Si-centred dangling bond with mixed Si₂Ge back-bonding near SiO2 on Si-strained Si0.75Ge0.25(110), 0.8 Å into the Si0.75Ge0.25 from interface 2, total charge +1, reaction: Si-H + H in a bond of the channel → bare Si + H2 | HSE06 hybrid DFT (remark: one path at one site in one model; an end point may not be fully relaxed; the path dips below its end; this method missed its lab check) | energy of the final configuration relative to an isolated uncharged dangling bond, H2 in vacuum and a hole at the valence-band maximum of Si0.75Ge0.25: 0.25 eV